strontium phosphate (Sr3(PO4)2) (Cmce) / r²SCAN shifted to the HSE06 gap / refractive index n (λ → ∞) 1.62 / ion-clamped dielectric constant 2.64 / index of refraction at 589 nm 1.64 / birefringence Δn at long wavelengths 0.019 / optical birefringence at 589 nm 0.020 / Abbe's number 73
ZrFe2GeC (Cmcm) / DFT (r2SCAN) / net spin moment 0.00 μB per atom
NaAgMn2Cl6 (R3) / r²SCAN+U / mean net atomic charge of Na from Bader analysis 0.88 e / mean net atomic charge of Ag from Bader analysis 0.63 e / mean net atomic charge of Mn from Bader analysis 1.47 e / mean net atomic charge of Cl from Bader analysis -0.74 e
Pr3Ag4Sn4 (Immm) / DFT (r2SCAN) / volume-specific absorption cross-section σ_abs/V of a small sphere in H₂O (400–700 nm) 12 μm²/μm³ / volume-specific absorption cross-section σ_abs/V of a small sphere in H₂O (700–1350 nm) 4.9 μm²/μm³
ordered Sr3As1.5P0.5 (P21/c) / r²SCAN+rVV10 / calculated minimum vertical gap between the valence and conduction bands 1.20 eV
PuICl (P3m1) / r²SCAN+rVV10 / colour parameter L* 39 / colour parameter a* 4 / b* value -1 / C* 4
Ba9In3N2 (P63/mmc) / DFT (r2SCAN) / Ba–N nearest-neighbor distance 2.62 Å / Ba–In nearest-neighbor distance 3.93 Å
BaAuGa (P63/mmc) / DFT (r2SCAN) / N(E_F) including spin-orbit coupling 0.53 per eV per atom
Hf6VSb2 (P-62m) / DFT (r2SCAN) / incompressibility 119 GPa
Sc2RuAg2 (I4/mmm) / DFT (r2SCAN) / mean net atomic charge of Sc from Bader analysis 1.53 e / mean net atomic charge of Ru from Bader analysis -1.79 e / mean net atomic charge of Ag from Bader analysis -0.64 e
Ni2CuSn (Pmmn) / DFT (r2SCAN) / colour parameter L* 75 / colour parameter a* 0.00 / b* value 6 / C* 6
HfNb5C4 (C2/m) / DFT (r2SCAN) / average imaginary part of the interband relative permittivity (800–2500 nm) 33
Ag4Sn2Te5 (R-3m) / r²SCAN+rVV10 / modulus of elasticity in shear 8.6 GPa / Young modulus 24.4 GPa / Poisson ratio 0.42 / crystal density 6.78 g/cc / B 49.0 GPa / universal elastic anisotropy index 1.1
Mn4FeC2 (C2) / DFT (r2SCAN) / mean net atomic charge of Mn from Bader analysis 0.66 e / mean net atomic charge of Fe from Bader analysis 0.40 e / mean net atomic charge of C from Bader analysis -1.52 e
CsBSe3 (P21/c) / r²SCAN+rVV10 / second-order elastic constant C44 8.8 GPa / second-order elastic constant C55 7.8 GPa / second-order elastic constant C66 11.0 GPa / second-order elastic constant C15 0.5 GPa / second-order elastic constant C25 1.5 GPa / second-order elastic constant C35 -14.2 GPa
UHSeS (R3m) / r²SCAN+rVV10 shifted to the HSE06 gap / calculated absorption onset relative to the band gap 0.00 eV / E_onset (direct absorption, α = 10/μm) 1.90 eV / optical absorption coefficient for vertical transitions at a wavelength of 589 nm 27 per μm / η_max of an ideal 0.5 μm thick solar cell (direct transitions only) 25.0 %